DFT results

| compound | space group | functional | remark | energy given off on taking up O2 by the RPA [eV per molecule] |
|---|---|---|---|---|
| BaTiN2 | P4/nmm | the RPA on a reaction (on r²SCAN's orbitals, with some energies from r²SCAN) | with the correction of another form of a product | 7.71 |
| ZnCs₂Te₂ | Ibam | the RPA on a reaction (on r²SCAN's orbitals) | - | 4.79 |
| Y₂SiSe | I4₁/amd | the RPA on a reaction (on r²SCAN's orbitals) | - | 11.54 |
| SnIn₂ZnP₄ | I4̄2m | the RPA on a reaction (on r²SCAN's orbitals) | - | 6.43 |